Calculations on a neutral Ge vacancy in GeSi2O6 (C2) (36-atom cell) with PBE yield a net spin moment of the cell of 3.999 μB and a largest spin moment on one atom of 0.721 μB. Calculations on Hf(Nb) in yttrium niobium boride YNbB4 (Pmmm, no. 47) (1 of 4 replaced) with optB88-vdW (remark: doubtful: it includes the strain energy of another functional's geometry) yield a substitution energy of -0.99 eV. Calculations on the (11-20) surface of Al4P2AsSb (R3m) (4.0 Å film) with r2SCAN+rVV10 yield an ionization potential of 5.90 eV. With PBE, we obtain for a slab cut parallel to the (110) plane of lithium zinc nitride LiZnN (thickness ~10 Å, Cu replacing the outermost Li atoms) a computed band gap of 0.00 eV.